DFT results

| Formula | Symmetry | Case | Method | Remark | Result |
|---|---|---|---|---|---|
| gas-phase reaction between ScBr$_3$ and GeH$_3$ yielding ScBr$_2$ and GeH$_3$Br by abstraction | - | - | PBE0-D3(BJ)//ωB97X-D3(BJ) | the same calculation in ωB97M-V missed its lab check on activation energies; the saddle lies below the separated products; a lower saddle may exist | activation enthalpy at 298 K (from separated reactants, doublet path) -3.9 kJ/mol |
| hafnia | Pca2$_1$, #29 | lanthanum-on-hafnium substitution complexed with an oxygen-site vacancy, charge 0, spin 1/2, on the O site with 3 Hf at a mean 2.10 Å, about C1 symmetry, nucleus: La with 7 O at 2.30 to 2.82 Å, part of the defect, 3.68 Å from the atom with the most spin | HSE06 | the electron may be partly the host's own | net spin on the atom (in its Voronoi cell) 0.205 electrons; net s spin on the atom (in its PAW sphere) 0.008 electrons; net p spin on the atom (in its PAW sphere) 0.019 electrons; net d spin on the atom (in its PAW sphere) 0.044 electrons; net f spin on the atom (in its PAW sphere) 0.009 electrons |
| diamond cubic silicon | Fd$\bar{3}$m, #227 | substitutional arsenic complexed with substitutional tellurium, total magnetic moment 1 μB for q = +2 and 0 μB for q = +1 | HISS | it has rearranged away from the named sites; the pair isn't bound at some charges; such values missed their lab check | relaxation energy (charge +2, from the geometry of charge +1) 0.45 eV; relaxation energy (charge +1, from the geometry of charge +2) 0.29 eV |
| post-reaction complex of the ligand exchange Rh(CH$_3$)$_3$F$_3$ + Al(CH$_3$)$_3$ → Rh(CH$_3$)$_4$F$_2$ + Al(CH$_3$)$_2$F in the gas phase | - | S = 1/2 | ωB97X-D3(BJ) | - | F-Al distance (additional bond between the two reactants) 1.78 Å; F-Al Mayer bond order (additional bond between the two reactants) 0.64; total Hirshfeld charge on the first reactant's atoms -0.01 e; net spin population on the first reactant's atoms 0.96 |